Simulation summary

hafnium zirconium nitride (HfZr₇N₈) [C2/m, no. 12]
functional: PBEsol
formation enthalpy: -2.0 eV atom⁻¹

MgHfOs2C4 [P4mm], neutral C vacancy (site 2 of 4), 32-atom cell
functional: PBE
near-Fermi-level density of states (DOS, window half-width ≈ 0.4 eV): 0.407 states/eV per atom

tungsten molybdenum sulfide (WMoS₄) [Cm, no. 8]
functional: PET-MAD-S 1.6+D3(BJ) (machine-learned potential)
average volume per atom: 18 Å³ per atom

Pb₂SSe [P4/nmm, no. 129]
functional: PET-OMat-S (machine-learned potential)
average volume per atom: 29 Å³ per atom

manganese indium boride (Mn₂InB₂) [Cmmm, no. 65], (100) surface, 7.2 Å thick layer
functional: PBEsol
remark: doubtful
WF: 4.6 eV

LiGdOS [P4/nmm, no. 129], at a (001) biaxial strain of -0.5%, indices referred to the ordered structure's axes
functional: PBE
cell length a: 3.860 Å
length of lattice vector c: 8.653 Å

tin silicide (SnSi₃) [Pmma, no. 51], (100) surface, 4.0 Å film with H-terminated surfaces
functional: PBE
conduction band minimum below the vacuum level: 3.5 eV

indium gallium sulfide (InGaS₃) [Cm, no. 8], (010) surface, 3.8 Å thick layer
functional: HSE06@PBE
VBM depth below vacuum: 6.5 eV

Cu4Al [R-3m], (10-11) surface, 6.8 Å film
functional: LDA
calculated energy gap: 0.0 eV

Ga5NP3As [Imm2], (100) surface, 3.8 Å film
functional: r²SCAN0
VBM depth below vacuum: 6.0 eV

scandium copper gallium oxide (ScCu₂GaO₄) [P-3m1, no. 164], (11-20) surface, 4.6 Å thick layer
functional: HSE06
VBM depth below vacuum: 4.9 eV

3R-molybdenum(IV) selenide
functional: rev-vdW-DF2
formation enthalpy: -0.6 eV atom⁻¹
experiment: MoSe2 (P63/mmc): formation enthalpy = -234.4 kJ/mol (298 K, fluorine combustion calorimetry)

ruthenium nickel germanide (RuNiGe₂) [P2₁, no. 4], (001) surface, 9.5 Å thick layer
functional: revPBE
WF: 4.2 eV

LiIn₂ intermetallic [P-3m1, no. 164], (0001) surface, 7.2 Å thick layer
functional: PET-OMat-S (machine-learned potential)
surface energy σ: 0.6 J/m²

beta-titanium
functional: PBE
cell length a: 3.249 Å
D_calc: 4.633 g/cm³
mean NN distance: 2.814 Å
average distance d_avg from Ti to the 8 nearest atoms: 2.814 Å
experiment: a = 3.32 Å (bcc), density = 4.32 g/cm³ (β, high-temperature phase, measurement temperature unclear)

beta-niobium subnitride(11-20), 10.5 Å thick layer
functional: PBE
surface energy σ: 2.9 J/m²

hafnium zirconate [Pban, no. 50]
functional: PBE
average volume per atom: 11 Å³ per atom

magnesium zinc aluminum sulfide (MgZnAl₄S₈) [F-43m, no. 216]
functional: MACE-MPA-0 (machine-learned potential)
average volume per atom: 19 Å³ per atom

lanthanum diantimonide(110) [Cmce, no. 64], 6.7 Å thick layer
functional: PBEsol
near-Fermi-level density of states (DOS, window half-width ≈ 0.2 eV): 0.398 states/eV per atom

TiNbRuAl₂ intermetallic [I4mm, no. 107], (110) surface, 6.5 Å thick layer
functional: LDA
near-Fermi-level density of states (DOS, window half-width ≈ 0.2 eV): 0.618 states/eV per atom

Co4HfZrSi2Ge2 [Amm2]
functional: r2SCAN
near-Fermi-level density of states (DOS, window half-width ≈ 0.4 eV): 0.534 states/eV per atom

indium aluminum phosphide (In₄AlP₅) [R3m, no. 160], (11-20) surface, 8.2 Å thick layer
functional: LAK
conduction band minimum below the vacuum level: 3.8 eV

Hf₃Si₃N₈ [R3, no. 146]
functional: PBE0@PBE
calculated largest Eg near the Fermi energy: 4.784 eV
calculated occupied-unoccupied gap: 4.784 eV

Al₂B₂P₃N [P-6m2, no. 187]
functional: r2SCAN
electron effective mass m*: 0.30 m0

HfTi₄S₅Se₅ [P3m1, no. 156], sulfur-site arsenic (AsS) (site 3 of 5), with 20% arsenic
functional: PBE+D3(BJ)
near-Fermi-level density of states (DOS, window half-width ≈ 0.4 eV): 0.327 states/eV per atom

PbSnSTe [R3m, no. 160]
functional: SevenNet-l3i5 (machine-learned potential)
formation enthalpy: -0.4 eV atom⁻¹

face-centered cubic metallic silver(111), 7.2 Å thick layer
functional: PET-OMAD-S (machine-learned potential)
surface energy σ: 1.0 J/m²
experiment: Ag (Fm-3m): mean surface energy = 1.1 J/m²

ScAu₂In intermetallic, (110)-oriented slab, approx. thickness 7 Å, Pd instead of the outermost Au
functional: PBEsol
mean NN distance: 2.766 Å
thickness between the outermost atoms: 4.858 Å
nearest-neighbor distance between a substituted site and the rest of the film: 2.676 Å

WGeSi [I4mm, no. 107]
functional: vdW-DF-cx
near-Fermi-level density of states (DOS, window half-width ≈ 0.4 eV): 0.189 states/eV per atom

NiCdSn₂ intermetallic [P-3m1, no. 164], (10-10) surface, 7.3 Å thick layer
functional: vdW-DF2
surface energy σ: 0.5 J/m²

Ta₂W₂Mo intermetallic [Fmm2, no. 42]
functional: EAM (force field)
softest optical mode frequency at q = 0 (negative if unstable): 60.94 cm^-1

calcium lanthanum ruthenium oxide (CaLa₂RuO₆) [R-3, no. 148], ruthenium-site gallium (GaRu), substitution level 1/4
functional: r2SCAN
cell length a: 5.901 Å
length of lattice vector c: 13.63 Å
average bond length at the dopant site (6 nearest neighbors): 2.007 Å
lattice volume change on a per-atom basis: -0.218 %